Calculated properties

Within PBEsol, a film with its surfaces parallel to the (100) planes of MgScZr (thickness of about 8 Å, with substitution of the outermost Mg by Al) is found to have a work function of 3.40 eV.
The (110) surface of RbHgBr3 (C2/m) (8.3 Å film) was studied in WC, where its ionization energy equals 6.62 eV.
The (110) surface of Au5Cu4Ge (P4/mmm) (8.8 Å film) was studied in HSE06, where its theoretical band gap equals 0.00 eV.
Within r2SCAN, a Mg$_2$Au$_3$Bi(101) slab (P4/mmm, No. 123) (slab thickness = 15.8 Å) is found to have a theoretical band gap of 0.00 eV.